DFT results

formula	symmetry	case	method	remark	result
Sr2AlO3H	I4mm	Cd substituting for Al, 1 in 9	DFT-LDA	doubtful: it includes the strain energy of another functional's geometry	substitution energy 7.62 eV
orthorhombic ordered Ta0.75Nb0.25Pt2	Immm	-	HSE06 hybrid DFT	-	density of states within about 0.4 eV of the Fermi level 0.304 states/eV per atom
H4MnPO5F	P-1	neutral O vacancy (site 2 of 5), 24-atom cell	LDA+U	-	net spin moment of the cell 10 μB; largest spin moment on one atom 4.669 μB
orthorhombic Co2NiSi2Ti (100) surface	Pmn21	7.2 Å slab	DFT (PBEsol)	-	surface energy 2.52 J/m²
orthorhombic In2NiPdSr2	Pmn21	-	HSE06 hybrid DFT	-	calculated band gap 0.00 eV
Pd2NiTe2	Ibam	(010) surface, 11.3 Å film	HSE06 hybrid DFT	doubtful: it includes the strain energy of another functional's geometry	surface energy 0.16 J/m²
monoclinic GaIn4Se2Te3	C2/m	point defect Ga_In⁰ (site 1 of 2), 30-atom simulation cell, with respect to the elemental phases	DFT-LDA	doubtful: it includes the strain energy of another functional's geometry	formation energy 0.34 eV
monoclinic NiYZn3 (001) surface	P21/m	13.0 Å slab	HSE06 hybrid DFT	-	calculated band gap 0.00 eV
monoclinic Cu2Ru3TaTi4	Cm	point defect Vac_Ti⁰ (site 1 of 4), 30-atom simulation cell, with respect to the elemental phases	DFT (PBEsol)	-	formation energy 2.67 eV
monoclinic C3Hf4N3Nb2	P2/m	point defect Vac_Hf⁰ (site 1 of 2), 24 atoms/cell	DFT (PBEsol)	-	density of states within about 0.4 eV of the Fermi level 0.274 states/eV per atom
tetragonal NiV (110) surface	P4/mmm	10.6 Å slab	MS-B86bl	doubtful: it includes the strain energy of another functional's geometry	surface energy 2.86 J/m²
rhombohedral Mg3O6W	R-3	-	TPSS	-	calculated widest gap near the Fermi level 3.416 eV; calculated gap between filled and empty levels 3.416 eV